DFT results

| formula | space group | theory | result |
|---|---|---|---|
| In4I3Cl | Cmmm | r2SCAN+rVV10 | electron density of states mass 0.35 m_e; effective density of conduction states at 300 K 5.1e+18 per cm³; distance to the next conduction band 0.24 eV; hole mass 0.24 m_e; hole density of states mass 0.24 m_e; effective density of valence states at 300 K 3e+18 per cm³ |
| MnMgBi2S4Cl2 | C2/m | DFT-r2SCAN | electron density of states mass 0.73 m_e; effective density of conduction states at 300 K 1.6e+19 per cm³; distance to the next conduction band of its spin 0.40 eV; hole mass 0.92 m_e; hole density of states mass 3.3 m_e; effective density of valence states at 300 K 1.5e+20 per cm³ |
| K3CaMn2Br9 | P-3m1 | r2SCAN+U+rVV10 | electron density of states mass 0.84 m_e; effective density of conduction states at 300 K 1.9e+19 per cm³; distance to the next conduction band of its spin 0.02 eV; hole mass 3.0 m_e; hole density of states mass 6.8 m_e; effective density of valence states at 300 K 4.5e+20 per cm³ |
| KZr2(PO4)3 | R-3c | DFT-r2SCAN | electron density of states mass 11 m_e; effective density of conduction states at 300 K 8.7e+20 per cm³; distance to the next conduction band 0.00 eV; hole mass 2.3 m_e; hole density of states mass 2.5 m_e; effective density of valence states at 300 K 9.7e+19 per cm³ |